Within r²SCAN+rVV10, the (20-1) face of monoclinic Ag2RuO2F4 (space group C2/m) (outermost layer 2 F, subsurface Ag, from the bulk band edges) is found to have an electron affinity of 6.55 eV. Within DFT-r2SCAN, the (100) surface of Y2Cr2Si2C (space group C2/m) (ending in half a plane of Y over C) is found to have a work function of 3.01 eV.